DFT results

| Compound | Symmetry | System | Functional | Remark | Result |
|---|---|---|---|---|---|
| V_O defect in amorphous In-Sn-Zn oxide, In/Sn/Zn = 4/1/1 | - | 3 sites averaged, 2 In and 1 Sn around the O site | HSE06 | a learned potential made the glass; not checked against measurements | E_m,min for one vacancy hop, q = +2 0.79 eV |
| amorphous In-Zn oxide (In:Zn = 1:2) | - | O atom (bonded to 2 In and 2 Zn; 3.27 Å from the defect) at an O vacancy (charge +2; the missing O was bonded to 1 In and 3 Zn; nearest metals Zn at 2.0 Å, Zn at 2.1 Å, Zn at 2.5 Å, In at 2.8 Å and In at 2.9 Å) | HSE06 on r²SCAN geometries | such values missed their lab check; a learned potential made the glass; includes a lasting rearrangement of the glass | ¹⁷O quadrupole coupling C_Q (eQV_zz/h) -2.00 MHz |
| a-GaZnO (Ga:Zn = 2:1) | - | O atom (neighbours Ga at 1.86 Å (which has 4 O), Zn at 1.96 Å (2 O), Zn at 1.98 Å (5 O); 3.47 Å from the defect) at an O vacancy holding one H (charge -1; as H on metal; the missing O was bonded to 2 Ga and 1 Zn; nearest metals Ga at 1.4 Å, Zn at 1.8 Å, Ga at 2.2 Å, Ga at 3.1 Å and Ga at 3.2 Å) | r2SCAN | not checked against measurements; a learned potential made the glass; metals trap two of the electrons; without the cell's charged background, about 0.2 eV higher per unit of positive charge; with the core hole its sign may differ | O 1s binding energy shift in the initial-state approximation, relative to the O mean in the pristine film -0.32 eV; defect-induced initial-state shift in the O 1s binding energy of the same atom -0.74 eV |
| ZrO₂:(La,Cl) in the polar Pca2₁ phase, 3.12% cation-site La and 1.56% anion-site Cl | - | fully relaxed, one Zr₃₁LaO₆₃Cl SQS, lowest unconstrained polarization switching pathway found for 32 f.u. | r2SCAN | not checked against measurements; the saddle is unconfirmed | polarization switching barrier 42.9 meV per formula unit |
| ZrCl₄ adsorbed on a fluorinated MgO(111) surface with 13.1 F per nm² in bridging sites | - | adsorbed as the whole molecule, 1.09 per square nanometre | r²SCAN+rVV10 | - | net QTAIM charge of the adsorbate 0.03 e; adsorption-induced vacuum level shift 0.07 eV |
| Si(100)-(2×1), with one F on each dimer atom | - | surface Si atom (bonded to 3 Si, and to I of the adsorbate; 1.5 Å below the adsorbate-free surface's top heavy atom) beside reacted SiH2I2 (split into FH2ISi (with F from the slab, with no bond to the surface) and I (on Si)), coverage 0.85 per nm² | r²SCAN ΔSCF on r²SCAN+rVV10 geometries | its lab check passed, but had no case like this; other products may be lower | BE(Si 2p3/2) relative to E_vac of the surface prior to adsorption (single-line experimental calibration) 106.18 eV; Si 2p3/2 BE shift from the substrate signal 0.63 eV; Si 2p3/2 initial-state shift vs. the substrate line 0.50 eV; relaxation contribution to the Si 2p3/2 chemical shift with respect to the substrate peak 0.13 eV |
| tetragonal N₃Nb₄ | I4/mmm, #139 | interstitial H atom, P_H₂ = 1 bar, solid solution only, compounds not considered | RPBE on rescaled r²SCAN geometries | not checked against measurements; beyond the dilute limit, so only a formal value | log10 of the hydrogen solubility (atoms per host atom) at 100 °C 1.7; log10 of the hydrogen solubility (atoms per host atom) at 400 °C -0.9 |
| monoclinic zirconia | - | Be replacing Zr, charge -1, spin 1/2, about C1 symmetry, nucleus: O with 3 Zr at 2.10 to 2.20 Å and 1 O at 2.19 Å, 2.19 Å from the atom with the most spin | HSE06 | this charge is never the stable one | ¹⁷O Fermi contact term -55.6 MHz; uniaxial hyperfine constant b of the oxygen-17 nucleus (A∥ = a + 2b) -52.4 MHz; C_Q(¹⁷O) -5.65 MHz; EFG asymmetry (V_xx − V_yy)/V_zz 0.40; Voronoi atomic spin population ρ 0.324 electrons; integrated s spin density inside the atomic PAW sphere 0.009 electrons |
| amorphous In-Ga-Zn oxide (In:Ga:Zn = 3:1:1) | - | In atom (bonded to 6 O at 2.08 to 2.31 Å), defect-free, quenched sample 8 | HSE06 on r²SCAN geometries | such values missed their lab check, which had only other elements; a learned potential made the glass | ¹¹⁵In NMR quadrupolar coupling parameter C_Q -205 MHz |
| V_N near the interfaces of SiO₂ on polar-terminated GaN | - | 5.9 Å inside GaN from its N-polar (0001̄) interface with SiO₂ (interface 2), bonded to 4 Ga | HSE06 | one site in one model; this method missed its lab check | reorganization energy in the final charge state, q = 0 → -1 0.78 eV; position of the vertical -1 → 0 level above the top of the valence band of GaN 2.23 eV; reorganization energy in the final charge state, q = -1 → 0 0.79 eV; ΔQ (0/-1) 3.5 amu^½ Å |
| Ti2CN | I41/amd | Ca migration by the vacancy mechanism, an ordered alloy, on Ti's site, paired with a vacancy of Ti | PBEsol on r²SCAN geometries | not checked against measurements; activation energies built on it missed their lab check | E_m (3D) 4.48 eV; highest saddle-point energy for solute jumps, relative to the most stable solute–vacancy pair 3.65 eV |
| Hf(CH3NCH2)(N(CH3)2)2Cp adsorbed on Si-terminated HfSi(210) (axes b < c < a) | - | - | optB88-vdW//rev-vdW-DF2 | the same calculation in rev-vdW-DF2 missed its lab check | formation energy w.r.t. Hf(s) + CH₄(g) + NH₃(g) + H₂(g) 6.88 eV |
| a-GaZnO (Ga:Zn = 5:1) | - | O vacancy holding one H (charge 0; as H on metal; the missing O was bonded to 3 Ga; nearest metals Ga at 1.6 Å, Ga at 1.7 Å, Ga at 2.3 Å, Ga at 3.3 Å and Ga at 3.4 Å) | r2SCAN | not checked against measurements; a learned potential made the glass; this form is never the stable one in HSE06 | standard deviation of the complete electron paramagnetic resonance line shape from hyperfine coupling to indium, gallium and hydrogen nuclei 102.7 mT; residual In, Ga and H hyperfine-induced ESR width without the dominant nucleus (SD of the full spectrum about its centre) 12.6 mT; fractional spin participation ratio in a supercell of approximately 170 atoms 0.037 |
| Zr at the Cu(111)/α-Al₂O₃(0001) coincidence interface with Al-terminated α-Al₂O₃ | - | 1 solute per 0.72 nm², 13:4 surface unit cell match, twist angle 13.9°, Al₂O₃ strain -4.2% and -4.2% | r2SCAN | this method missed its lab check; an idealized interface, with no sites tried inside the Al2O3; the cell's two interfaces act on each other across the thin layer; the fracture surfaces are metastable | free-surface minus interface segregation energy per solute atom (Rice-Wang, negative = embrittling), with the solute on the Cu fracture surface 1.35 eV; solute-induced change in work of separation, with the solute on the Cu side after fracture 0.30 J/m² |
| cubic rhodium aluminide | Pm3̄m, #221 | Zn replacing Al, element-rich limits at μ_i = μ_i(pure element) or where a vacancy formation energy reaches zero, other compounds neglected | PBEsol on r²SCAN geometries | not checked against measurements | heat of solution of bulk zinc at the Rh-rich limit -1.34 eV; heat of solution of bulk zinc at the Al-rich limit 0.60 eV |
| the aqueous cleavage of the Si-N bond of SiF3-N(CH3)SiH3 (a cluster model of SiCN) by HF with H3O⁺ | - | 3 further explicit waters, etchant at 1 mol/L, its parts already together, associative path | r²SCAN-D4/SMD//B3LYP-D4 | this method missed its lab check; in ωB97M-V/SMD it lies below a neighboring minimum, so is no barrier from that side | G(TS2) − G(separated reactants) for H transfer at 25 °C 20.4 kJ/mol |